compound & case & theory & remark & d_Hf-N (new bond, product state) [Å] \\
\hline
a-Si₃N₄ surface bearing 4.3 NH₂ groups and 4.3 NH groups per nm² & reaction N-H* + HfCp(NMe2)3 → N-Hf(C5H5)(NMe2)2* + HNMe2 (HfCp(NMe2)3 = (cyclopentadienyl)tris(dimethylamido)hafnium), 1.16 nm² cell & r2SCAN+rVV10 & its edge-sharing tetrahedra may be unusually reactive; one patch of a glass that a learned potential made; the slab has a lower form & 2.08 \\